## Cd3ZnO4 (Cmmm)
r2SCAN results
volume: 12.2 Å³ per atom